Calculated properties

| Crystal | System | Theory | Smallest interatomic distance between non-bonded adsorbate O and surface Ru atoms [Å] |
|---|---|---|---|
| Cr(CO)6 adsorbed on Ru(0001), with a full layer of H in fcc hollows | coverage 0.99 per nm², intact | r2SCAN+rVV10 | 3.54 |